Computed values

Al₂AuBaGe in I4mm, (100) surface, 8.9 Å thick film / SOGGA (remark: doubtful) / density of states within about 0.2 eV of the Fermi level 0.541 states/eV per atom
HfPt2Au in P4/mmm, (110) surface, 7.3 Å film / LDA / density of states within about 0.2 eV of the Fermi level 0.416 states/eV per atom
Al₂CuAg₃ in P4mm, (110) surface, 4.3 Å thick film / LDA (remark: doubtful) / density of states within about 0.2 eV of the Fermi level 0.437 states/eV per atom
MoZrO₄ in Cmmm / r²SCAN / density of states within about 0.2 eV of the Fermi level 0.235 states/eV per atom / spin polarisation near the Fermi level 100 % / largest spin moment on one atom 1.325 μB
LaTiAlGe2 in I-4m2, (100) surface, 10.2 Å film / mBEEF / density of states within about 0.2 eV of the Fermi level 0.751 states/eV per atom
NiCuAl2 in Fm-3m, (110) surface, 8.2 Å film / HSE06 (remark: doubtful) / density of states within about 0.2 eV of the Fermi level 0.275 states/eV per atom
Ti3WRu2 in P4/mmm, (110) surface, 4.3 Å film / PBEsol / density of states within about 0.2 eV of the Fermi level 1.066 states/eV per atom
HfTiGe4 in C2/m, (110) surface, 8.9 Å film / PBEsol / density of states within about 0.2 eV of the Fermi level 0.604 states/eV per atom
Hf₂C in R3̄m, (112̄0) surface, 6.5 Å thick film / r²SCAN (remark: doubtful: the average over energy may be far from the value at the Fermi level itself, and can even change the other way) / density of states within about 0.2 eV of the Fermi level 0.765 states/eV per atom
Ga₂RhSr₆ in P6̄2m, (101̄0) surface, 22.9 Å thick film / r2SCAN+SOC / density of states within about 0.2 eV of the Fermi level 0.689 states/eV per atom
IrNb, slab cut parallel to the (001) plane, ca. 10 Å thick, outermost niobium exchanged for vanadium / vdW-DF / density of states within about 0.2 eV of the Fermi level 1.072 states/eV per atom
Sr₄Sb₂N in I4/mmm, (100) surface, 10.0 Å thick film / PBEsol / density of states within about 0.2 eV of the Fermi level 1.077 states/eV per atom
GaAl2PAs2 in Immm / vdW-DF-cx / density of states within about 0.2 eV of the Fermi level 0.420 states/eV per atom
Zn₅Ni₂La, slab cut parallel to the (010) plane, thickness ≈ 7 Å, indices referred to the ordered cell, Cd substituted for the outermost Zn / SCAN+rVV10 (remark: doubtful) / density of states within about 0.2 eV of the Fermi level 0.572 states/eV per atom
Cu₂PdY₃Mg₃ in P6̄2m, (101̄0) surface, 19.2 Å thick film / v2-sregTM / density of states within about 0.2 eV of the Fermi level 0.985 states/eV per atom
Ga₄CuCo₅ in P4/mmm, (110) surface, 8.0 Å thick film / HSE06 / density of states within about 0.2 eV of the Fermi level 0.171 states/eV per atom / spin polarisation near the Fermi level 46.57 % / largest spin moment on one atom 1.933 μB